Within r2SCAN+U, Ba24GaV7O40 (space group I-4m2) (remark: the magnetic order is undecided) is found to have a magnetic moment of 0.00 μ_B/atom.

Within r2SCAN, the (0 1 0) surface plane of Ga16Sn7TcO32 (space group Cm) is found to have a surface energy per unit area of 0.80 J/m².